{"formula": "Ni(EtCp)2 adsorbed on Al-terminated Ni2Al3(10-11)", "xc": "detailed balance with unit sticking on rev-vdW-DF2", "remark": "this method missed its lab check on binding energies", "log10 k_des(200 °C) in s⁻¹": -1.8, "log10 k_des(300 °C) in s⁻¹": 2.0, "log10 k_des(400 °C) in s⁻¹": 4.7}